Cr2PtAu [P4/mmm, no. 123] by PBE -> density 13.62 g/cm³, energy above competing phases 46 meV/atom, cohesive energy 4.33 eV/atom, states at Fermi level 0.68 per eV per atom
Tl2Ba2O5 [Pnma] by HSE06 -> computed least direct gap 1.23 eV
NbIrSb [F-43m, no. 216] by PBE -> volume 20 Å³/atom
NaLiBe2As2 [P4/nmm, no. 129] by r²SCAN+rVV10 -> density 3.49 g/cm³, energy above competing phases 15 meV/atom, cohesive energy 3.31 eV/atom
ScCrHfO5 [Cc, no. 9] by PBE -> volume 11 Å³/atom
BiHgO2I [C2/c, no. 15] by r²SCAN+D4 -> volume 23 Å³/atom
Bi2UO6 [P-3m1] by r²SCAN+rVV10 -> density 10.10 g/cm³, energy above competing phases 41 meV/atom, cohesive energy 5.36 eV/atom
Li5Yb2Bi2As [I4mm, no. 107] by r²SCAN+rVV10 -> Young's modulus 72 GPa
CsCuCdSe2 [I-4m2, no. 119] by r²SCAN+rVV10 -> density 5.84 g/cm³, energy above competing phases 42 meV/atom, cohesive energy 3.14 eV/atom
EuBe2Ge2 [P4/nmm, no. 129] by r2SCAN -> volume 16 Å³/atom
K3BeF5 [I4/mcm] by HSE06 -> computed band gap 8.8 eV
Co2IrAs3S3 [P21, no. 4] by r2SCAN -> formation energy -0.5 eV/atom